DFT results

[PBE] GeSi₂O₆ [C2, no. 5], [100]–[010] shear strain: +1.5% (remark: doubtful): hole eff. mass (directional harmonic avg.) = 3.435 m_0
[PBE] magnesium metasilicate [R32, no. 155], uniaxially strained by -2.4% along [11̄00] (remark: doubtful): hole eff. mass (directional harmonic avg.) = 2.551 m_0